According to DFT-r2SCAN, Cu₂BeSiS₄ (Pmn2₁) has a cell volume per atom of 16.6 Å³/atom.